Computed values

Within PET-OMat-S (machine-learned potential), neutral antisite Mg on the Ga sublattice (site 2 of 2) in GaMg2 [P31m] (Ga-rich environment, 54 atoms per supercell) is found to have an energy of formation of 0.81 eV. A Ta-on-Nb substitution in A15 SnNb3 (1 out of 24) was studied in N12 (remark: doubtful: it includes the strain energy of another functional's geometry), where its substitution energy equals 0.24 eV. Within HSE06, a neutral Na vacancy (site 1 of 2) in Na2SrSnCl6 [R3] (30-atom cell) is found to have an average outward relaxation of the first-neighbor shell around the defect of 0.130 Å and a largest displacement of a host atom of 0.372 Å. A neutral vacancy on the Se sublattice (site 1 of 3) in Hg3Se2Te [Pmm2] (supercell size: 24 atoms, reference: pure elements) was studied in r2SCAN+SOC, where its energy of formation equals 1.83 eV. Within rVV10, TaMoSe4 [Pm] is found to have a bulk modulus B of 49 GPa. Within HSE06, Y5PdIn4 [P4/mmm] is found to have a calculated band gap of 0.00 eV. A Si-on-As substitution in Pa3As4 [I-43d] (1 out of 16) was studied in PET-MAD-S 1.6 (machine-learned potential), where its substitution energy equals 1.46 eV. Within HSE06, C15 ThMg2 is found to have an average DOS within approximately ±0.4 eV of the Fermi level of 0.837 states/eV per atom. A (001)-cut slab of YS (ca. 11 Å thick, outermost yttrium exchanged for manganese) was studied in HSE12s, where its calculated band gap equals 0.00 eV. The (110) surface of CuNi2Ti [P4/mmm] (6.4-Å-thick slab) was studied in vdW-DF3-opt1, where its calculated band gap equals 0.00 eV. A S-on-Se substitution (site 2 of 3) in SnPSe3 [P2_1/c] (1 out of 24) was studied in optB88-vdW, where its calculated largest gap near EF equals 1.649 eV and its calculated energy gap between occupied and unoccupied states equals 1.649 eV. When undoped SnPSe3 (P21/c) is measured, the band gap is 1.73 eV (single crystal). The (100) surface of AgAu3 [I4/mmm] (6.1-Å-thick slab) was studied in WC (remark: doubtful: it includes the strain energy of another functional's geometry), where its γ_surf equals 1.18 J/m2. A (001)-cut slab of Pt4Ti (~14 Å thick, indexed on the ordered crystal's axes, outermost Pt replaced by Ni) was studied in PBEsol, where its average DOS within approximately ±0.2 eV of the Fermi level equals 0.932 states/eV per atom. Within MACE-MPA-0 (machine-learned potential), the (100) surface of Al8Rh [I4/mmm] (8.4-Å-thick slab) is found to have a γ_surf of 0.93 J/m2. Ba2Mg3Si4 [C2/m] was studied in WC, where its average DOS within approximately ±0.4 eV of the Fermi level equals 0.288 states/eV per atom. A (0001)-cut slab of Ga2Mg (approximately 10 Å thick) was studied in TASK (remark: doubtful), where its average DOS within approximately ±0.2 eV of the Fermi level equals 0.322 states/eV per atom.